First-principles data

gaseous SbCl3(PH3), name: trichloro(phosphine)antimony; ωB97M-V//ωB97X-D3(BJ); Sb 5p character of the excess-electron orbital in the fragmented anion: 76 %; Cl 3p character of the excess-electron orbital in the fragmented anion: 21 %; RMS orbital radius r_rms of the additional electron in the fragmented negative ion: 2.0 Å